Calculations on Ba$_4$LaTa$_3$O$_{12}$ (space group #229) with r²SCAN yield an interband ε2 (3 eV) of 0.19 and an interband ε2 (5 eV) of 1.7.
Calculations on C$_{17}$H$_{16}$N$_2$ (space group #2) with r2SCAN+rVV10 shifted to the HSE06 gap yield a refractive index at 589 nm (at 42° from a) of 1.68, a refractive index at 589 nm (at 44° from b) of 1.88 and a refractive index at 589 nm (at 40° from c) of 1.98.
Calculations on La$_3$Ge$_2$Cl (space group #71) with r²SCAN yield a formation energy of -1.41 eV per atom.
With r²SCAN, we obtain for Ba$_2$Pd$_4$Sb$_3$P (space group #115) a reflectance (450 nm) of 23 %, a reflectance (550 nm) of 45 %, a reflectance (633 nm) of 57 % and a reflectance (650 nm) of 58 %.
With r²SCAN, we obtain for Ba$_2$Ag$_3$In$_4$Sn (space group #115) a unscreened plasma energy of free electrons of 4.27 eV, a least unscreened plasma energy over polarisations of 3.01 eV, a lowest plasmon of 10.28 eV, a plasmonic quality −ε1/ε2 at 633 nm of 0.33, a sunlight absorbed by an opaque piece of 38 % and a daylight through a 10 nm film of 30 %.
Calculations on Cu$_4$InAl (space group #216) with r²SCAN yield a mean Bader basin volume (Cu) of 13.2 Å³, a mean Bader basin volume (In) of 17.6 Å³ and a mean Bader basin volume (Al) of 11.9 Å³.
With r²SCAN, we obtain for MgMn2Pd9 (space group P4/mmm) a magnetic moment of 0.00 μB per atom.
With r2SCAN shifted to the HSE06 gap, we obtain for CdP$_4$O$_{11}$ (space group #2) a refractive index at long wavelengths of 1.58, an electronic permittivity of 2.49, a refractive index at 589 nm of 1.59, a birefringence at long wavelengths of 0.019, a birefringence at 589 nm of 0.020 and a Abbe number of 77.
With r²SCAN, we obtain for MgNiRh$_{14}$ (space group #123) a mean spins with what they induce (Ni) of 2.23 μB.
Calculations on Y$_2$PtGe$_2$ (space group #12) with r²SCAN yield a magnetic moment of 0.06 μB per atom.
Calculations on Ba2Cu2PaS5 (space group C2/m) with r²SCAN yield a sizes of spin moments (with spin-orbit coupling, Pa) of 0.64 μB.
Calculations on RbBe$_2$B$_2$O$_4$(BO$_3$) (space group #31) with r²SCAN yield a calculated least direct gap of 5.58 eV.
Calculations on NiPtSnO$_6$ (space group #102) with r2SCAN+U yield a nearest neighbours (Pt–O) of 1.92 Å, a nearest neighbours (Ni–O) of 1.99 Å and a nearest neighbours (Sn–O) of 2.03 Å.
Calculations on La$_3$Rh$_2$B$_2$N$_3$ (space group #139) with r²SCAN yield a nearest neighbours (B–N) of 1.46 Å, a nearest neighbours (Rh–B) of 2.21 Å and a nearest neighbours (La–N) of 2.51 Å.
Calculations on LiRaCuF$_6$ (space group #149) with r²SCAN yield an energy above hull of 1 meV/atom, a cohesive energy of 4.21 eV/atom, a density of 5.04 g/cm³ and a formation energy with spin-orbit coupling of -2.852 eV/atom.
With r2SCAN+rVV10, we obtain for NdYBr$_3$ (space group #12) a hole mass (along b) of 1.4 m_e and a hole mass (along a) of 3.6 m_e.
With r2SCAN+rVV10, we obtain for C$_{30}$H$_{22}$F$_{10}$N$_2$O$_4$ (space group #2) a mean Bader charge (C) of 0.37 e, a mean Bader charge (H) of 0.14 e, a mean Bader charge (O) of -1.22 e, a mean Bader charge (N) of -1.34 e and a mean Bader charge (F) of -0.67 e.
With HSE, we obtain for Ba2CuZnO2Se2 (space group P3m1) a calculated least direct gap of 1.49 eV.
With r²SCAN, we obtain for YPd$_{15}$Sn$_4$ (space group #123) an electrons per atom (filled shells, Sn 5p) of 2.4 and a band centre from the Fermi level (filled shells, Sn 5p) of -4.31 eV.
Calculations on Cs$_3$Cr$_2$Cl$_9$ (space group #194) with r2SCAN+U+rVV10 yield a distance to the next valence band of its spin of 0.00 eV.
With r²SCAN, we obtain for SrMg$_5$In$_6$ (space group #65) a shear modulus of 18.4 GPa, a Young's modulus of 48.0 GPa, a Poisson ratio of 0.31, a density of 5.09 g/cm³, a hydrostatic bulk modulus of 41.6 GPa and a universal anisotropy index of 0.18.
With r²SCAN, we obtain for La$_5$Sn$_3$ (space group #193) a calculated band gap of 0.00 eV.
Calculations on Fe$_3$CoNi$_2$ (space group #65) with r²SCAN yield a site moments (Co) of 1.85 μB.
With r²SCAN, we obtain for La$_6$RhO$_{12}$ (space group #148) a nearest neighbours (Rh–O) of 1.96 Å and a nearest neighbours (La–O) of 2.33 Å.